tetragonal Bi1 Br2 Gd1 O2 (P4mm) was studied in r2SCAN+rVV10, where its antiferromagnetic ordering temperature equals 1.8 K, its magnetic ordering temperature in the mean-field approximation equals 4.7 K, its paramagnetic Curie temperature θp equals -6.1 K, its energy width of the spin-wave spectrum equals 0.35 meV and its highest magnon speed equals 0.15 km/s.
triclinic titanium trichloride (P-1) was studied in r2SCAN+U+rVV10, where its antiferromagnetic ordering temperature equals 5.5 K, its magnetic ordering temperature in the mean-field approximation equals 37 K, its paramagnetic Curie temperature θp equals -24 K, its energy width of the spin-wave spectrum equals 13 meV, its highest magnon speed equals 4.0 km/s and its spin-wave velocity along the slowest direction equals 1.2 km/s.
Within DFT-r2SCAN, monoclinic Mn1 O1 Se1 Sr1 (P21/m) is found to have an antiferromagnetic ordering temperature of 85 K, a magnetic ordering temperature in the mean-field approximation of 711 K, a paramagnetic Curie temperature θp of -1050 K, an energy width of the spin-wave spectrum of 56 meV, a highest magnon speed of 14 km/s and a spin-wave velocity along the slowest direction of 6.1 km/s.
K3Co2Cl2F5 (Imm2) was studied in r2SCAN+U, where its antiferromagnetic ordering temperature equals 71 K, its magnetic ordering temperature in the mean-field approximation equals 138 K, its paramagnetic Curie temperature θp equals -146 K, its energy width of the spin-wave spectrum equals 24 meV and its highest magnon speed equals 9.5 km/s.
monoclinic C7H7MnN7O (Cc) was studied in r2SCAN+rVV10, where its antiferromagnetic ordering temperature equals 133 K, its magnetic ordering temperature in the mean-field approximation equals 214 K, its paramagnetic Curie temperature θp equals -221 K, its energy width of the spin-wave spectrum equals 22 meV, its highest magnon speed equals 14 km/s and its spin-wave velocity along the slowest direction equals 8.3 km/s.
Within DFT-r2SCAN, Li2Hg(HF2)F4 (C2/m) is found to have an antiferromagnetic ordering temperature of 44 K, a magnetic ordering temperature in the mean-field approximation of 103 K, a paramagnetic Curie temperature θp of -103 K, an energy width of the spin-wave spectrum of 53 meV and a highest magnon speed of 41 km/s.
MnFe2Cl8 (C2/m) was studied in r2SCAN+U+rVV10, where its antiferromagnetic ordering temperature equals 100 K, its magnetic ordering temperature in the mean-field approximation equals 222 K, its paramagnetic Curie temperature θp equals -230 K, its energy width of the spin-wave spectrum equals 30 meV, its highest magnon speed equals 8.6 km/s and its spin-wave velocity along the slowest direction equals 2.9 km/s.
monoclinic Ag2 F8 Pd1 (C2/m) was studied in DFT-r2SCAN, where its antiferromagnetic ordering temperature equals 21 K, its magnetic ordering temperature in the mean-field approximation equals 90 K, its paramagnetic Curie temperature θp equals -94 K, its energy width of the spin-wave spectrum equals 50 meV, its highest magnon speed equals 19 km/s and its spin-wave velocity along the slowest direction equals 3.1 km/s.